formula & space group & functional & result & experiment \\
\hline
V2W2Re & I4/mmm & r2SCAN meta-GGA & density 15.03 g/cm³; energy above competing phases 9 meV/atom; cohesive energy 6.81 eV/atom; states at Fermi level 0.31 per eV per atom & - \\
PbYTaO6 & P2/c & r2SCAN meta-GGA & density 8.27 g/cm³; cohesive energy 6.23 eV/atom & - \\
Sc6Hg2N & Fm-3m & DFT (PBEsol) & density 6.64 g/cm³; energy above competing phases 21 meV/atom; states at Fermi level 0.88 per eV per atom & - \\
PrNi4Ga & Cmmm & r2SCAN meta-GGA & density 8.55 g/cm³; energy above competing phases -37 meV/atom; states at Fermi level 0.41 per eV per atom & - \\
LaSBr & Pnma & r2SCAN+rVV10 & density 5.31 g/cm³; energy above competing phases -7 meV/atom; cohesive energy 5.38 eV/atom & LaSBr (CeSI type, orthorhombic, Pbca): density = 4.72 g/cm³ (X-ray density) \\
Zn2Mn3Cr4GeSe3S5 & P31m & r2SCAN meta-GGA & density 5.12 g/cm³; energy above competing phases 178 meV/atom; cohesive energy 3.60 eV/atom; states at Fermi level 0.25 per eV per atom & - \\
Zr2AlB2 & P-6m2 & r2SCAN meta-GGA & density 5.28 g/cm³; energy above competing phases 81 meV/atom; cohesive energy 6.24 eV/atom; states at Fermi level 0.30 per eV per atom & - \\
Ca2PbHfO6 & P21/m & DFT (PBEsol) & density 7.16 g/cm³; energy above competing phases 19 meV/atom & - \\